Computed values

Compound & Symmetry & Method & Result \\
\hline
CoIr2Ni3GeSi5 & Pmm2 & DFT (PBEsol) & mean density of states in a window of roughly ±0.4 eV centred on E$_{F}$ 0.344 states/eV per atom; electron spin polarization in an energy window around E$_{F}$ -8.91 %; maximum atom-resolved spin moment 0.464 μB \\
CrCo$_{2}$Sn & Fm$\bar{3}$m & DFT (PBEsol) & min. optical phonon freq. at Γ (imag. as negative) 207.5 cm-1 \\